First-principles data

Compound & Space group & System & Theory & Result & experiment \\
\hline
Mg2Zn3STe4 & R3m & - & PET-OMat-S (machine-learned potential) & lowest ω_opt(Γ) (< 0 if imaginary) 25.11 1/cm & - \\
RuGe & P6/mmm & - & MACE-MPA-0 (machine-learned potential) & lowest ω_opt(Γ) (< 0 if imaginary) -117.9 1/cm & - \\
Sr2AgO4 & I4/mmm & - & DFT (r2SCAN) & lowest ω_opt(Γ) (< 0 if imaginary) 92.13 1/cm & - \\
Ba3SrGa4Si4 & P-6m2 & - & hybrid DFT (HSE06) & lowest ω_opt(Γ) (< 0 if imaginary) -57.26 1/cm & - \\
ScGe2 & Cmcm & +2% biaxial strain in the (001) plane & HSE12s & lowest ω_opt(Γ) (< 0 if imaginary) 82.41 1/cm & - \\
normal spinel MgAl2O4 & - & -0.8% biaxial strain in the (111) plane & DFT (r2SCAN) & lowest ω_opt(Γ) (< 0 if imaginary) 267.9 1/cm; average lattice thermal conductivity at 300 K 40.14 W m-1 K-1; in-plane (⊥ c) lattice thermal conductivity at 300 K 39.91 W m-1 K-1; lattice thermal conductivity κL along c at 300 K 40.60 W m-1 K-1; orientation-averaged phonon thermal conductivity at 300 K for isotopically pure material 40.67 W m-1 K-1 & unstrained MgAl2O4 (Fd-3m): thermal conductivity = 15 W/(m K) (ceramic); unstrained MgAl2O4 (spinel, Fd-3m): thermal conductivity = 14.6 W/(m K) (300 K), thermal conductivity = 14.6 W/(m K) (298 K) \\
Ba2SrS3 & P-3m1 & - & PET-MAD-S 1.6+D3(BJ) (machine-learned potential) & lowest ω_opt(Γ) (< 0 if imaginary) 69.93 1/cm; average lattice thermal conductivity at 300 K 5.430 W m-1 K-1; in-plane (⊥ c) lattice thermal conductivity at 300 K 5.485 W m-1 K-1; lattice thermal conductivity κL along c at 300 K 5.319 W m-1 K-1; orientation-averaged phonon thermal conductivity at 300 K for isotopically pure material 5.460 W m-1 K-1 & - \\
Hf2N2Se & P6_3/mmc & +1.5% biaxial strain in the (0001) plane & DFT (r2SCAN) & lowest ω_opt(Γ) (< 0 if imaginary) 50.98 1/cm & - \\